| Compound | Symmetry | Case | Theory | Remark | Result | measured |
|---|---|---|---|---|---|---|
| K2NaAgF6 | Fm-3m | on the lattice of K2NaCuF6 | r2SCAN meta-GGA | doubtful: a missing or small moment may come from starting with too little spin, or none | min. optical phonon freq. at Γ (imag. as negative) -84.85 1/cm | - |
| Fe₃Mn₂Pt | Cmmm, #65 | - | DFT (PBEsol) | doubtful | min. optical phonon freq. at Γ (imag. as negative) 145.8 1/cm | - |
| Sn2S3Te | P-3m1 | -0.5% biaxial strain in the (0001) plane | DD-r²SCANH | - | theoretical energy band gap 1.3 eV | - |
| BHf₂Ni₂Rh₃Ti | Amm2, #38 | - | HSE06 hybrid DFT | - | formation energy from the elements -0.9 eV per atom | - |
| F₆InLa | Fm3̄m, #225 | -1% (001) biaxial strain | HSE06 hybrid DFT | without LO-TO splitting | highest Γ-point phonon frequency 609 1/cm | - |
| Cd₂Nb | P6/mmm, #191 | - | MACE-MPA-0 (machine-learned potential) | - | elastic tensor component C44 33.85 GPa; ν (Hill average) 0.319; longitudinal sound velocity v_l (polycrystalline) 4.176 km s⁻¹; v_t (polycrystal) 2.155 km s⁻¹; Θ_D (elastic) 269.2 K | - |
| Ba2SiO4 | P21/m | - | r²SCAN+D3(BJ)-ATM | - | formation energy from the elements -3.2 eV per atom | Ba2SiO4 (orthorhombic, Pnma): formation enthalpy = -2272.3 kJ/mol, or -3.3644 eV/atom (298 K) |
| BaPb₂S₃ | Immm, #71 | - | optPBE-vdW | doubtful | hole eff. mass (directional harmonic avg.) 0.370 m0 | - |
| HfIn₃Ti₂ | P3̄m1, #164 | - | DFT (PBEsol) | - | mean atomic volume 20 Å³/atom | - |
| LaPdGe2Si | I4mm | - | DFT (PBEsol) | - | formation energy from the elements -0.8 eV per atom | - |
| AlCu₂ | Cmcm, #63 | - | r2SCAN meta-GGA | - | mean atomic volume 12 Å³/atom | - |
| Cl₆RbV | R3̄, #148 | - | DFT-LDA | - | mean atomic volume 23 Å³/atom | - |
| Mg6GeO8 | Fm-3m | - | BLYP+D3 | - | theoretical E_g (direct) 4.469 eV | - |
| TaNbPd2 | P4/mmm | - | MACE-MPA-0 (machine-learned potential) | without LO-TO splitting | highest Γ-point phonon frequency 196 1/cm | - |
| As₃Ga₃In₂P₂ | Imm2, #44 | - | HSE06 hybrid DFT | - | theoretical E_g (direct) 1.097 eV | - |
| Ta2NbMo5 | C2/m | - | HSE06 hybrid DFT | - | Θ_D (elastic) 345.5 K | - |
| BaLiN | I4mm, #107 | - | AM05 | - | conduction-band effective mass 0.25 m0 | - |
| CaCl₄Cs₂ | I4/mmm, #139 | - | vdW-DF3-opt2 | - | formation energy from the elements -2.4 eV per atom | - |
| GaNaO₂ | I4̄2d, #122 | -3% biaxial (100) strain at constant perpendicular cell length | HSE06 hybrid DFT | - | theoretical energy band gap 4.7 eV | - |
| CaGe₂PtSi | I4mm, #107 | +2.4% biaxial (110) strain at constant perpendicular cell length | HISS | - | DOS within ~0.2 eV of E_F 0.248 states/eV per atom; strain energy per atom 15.21 meV/atom; direction-averaged in-plane stress σ_ip (positive for tension) 5.124 GPa | - |
| KNaS | P6₃/mmc, #194 | - | HSE06 hybrid DFT | - | theoretical density 2.010 g/cm^3; average nearest-neighbor distance 2.942 Å; unit-cell parameter a 4.708 Å; ⟨d_NN⟩ (Na site, 3-fold coordination) 2.718 Å | - |
| CaCl₄Cu₂ | P4̄2m, #111 | - | r2SCAN meta-GGA | - | conduction-band effective mass 0.39 m0 | - |
| FH₂K₂Na | Cm, #8 | +2.4% biaxial (001) strain at constant perpendicular cell length | DFT (PBEsol) | - | min. optical phonon freq. at Γ (imag. as negative) -124.8 1/cm; ⟨ε_∞⟩ 2.617; isotropically averaged refractive index n(λ → ∞) 1.618 | - |
| CdZn4S4Se | Imm2 | - | DFT (PBEsol) | without LO-TO splitting | highest Γ-point phonon frequency 321 1/cm | - |
| BRh₂ | Pnnm, #58 | - | optB88-vdW | - | formation energy from the elements -0.2 eV per atom | - |
| AlBr₆Rb | P1, #1 | - | HSE06 hybrid DFT | without LO-TO splitting | highest Γ-point phonon frequency 408 1/cm | - |
| ordered AlAs₀.₈Sb₀.₂ | I4̄m2, #119 | - | AM05 | - | conduction-band effective mass 0.35 m0 | - |
| CoGa2 | P4/mmm | - | HSE06 hybrid DFT | - | DOS within ~0.2 eV of E_F 0.401 states/eV per atom; average Fermi velocity 7.046 10⁵ m/s | - |
| 2H-CSi | P6₃mc, #186 | +0.8% strain applied along the [11̄00] axis | DFT (PBEsol) | - | min. optical phonon freq. at Γ (imag. as negative) 252.8 1/cm; average lattice thermal conductivity at 300 K 466.5 W m⁻¹ K⁻¹; phonon thermal conductivity κ_ph in the plane normal to c at 300 K 489.5 W m⁻¹ K⁻¹; c-axis lattice thermal conductivity at 300 K 420.6 W m⁻¹ K⁻¹; Tr(κ_L)/3 at 300 K with zero isotopic mass variance 525.8 W m⁻¹ K⁻¹ | unstrained CSi (4H, P63mc): thermal conductivity = 4.9 W/(cm K), or 490 W/(m K) (300 K), thermal conductivity = 345 W/(m K) (single crystal, along c, 300 K, semi-insulating); unstrained CSi (6H, P63mc): thermal conductivity = 490 W/(m K) (single crystal, in the basal plane, 300 K, high purity) |
| Ge₂LaNi₂Zr | P3̄m1, #164 | - | DFT (PBEsol) | - | min. optical phonon freq. at Γ (imag. as negative) 52.89 1/cm | - |
| Pd₅Se₂Sn | I4/mmm, #139 | - | GAM | doubtful: it includes the strain energy of another functional's geometry | formation energy from the elements -0.3 eV per atom | - |
| NiPt2Pd | P4/mmm | - | r2SCAN meta-GGA | - | mean atomic volume 14 Å³/atom | - |